Compound, Space group, Functional, Scattering efficiency of the strongest Raman line above 50 cm⁻¹ [10⁻⁹ per cm and steradian], "Scattering efficiency of all the Raman lines above 50 cm⁻¹, longitudinal ones aside [10⁻⁹ per cm and steradian]", Share of the strongest Raman line in the spectrum's area [%], "Highest vibration at Γ, without the longitudinal shift [cm⁻¹]"
Ga1 O3 Si1, P-31m, r²SCAN, 38.3, 145.7, 26, 828